Computed values

As measured, NaF (NaCl structure, Fm-3m) at ambient pressure has a band gap of 11.6 eV. According to PBEsol, rocksalt NaF (Fm-3m, #225) (under 3 GPa pressure) has a calculated lowest direct bandgap of 6.468 eV.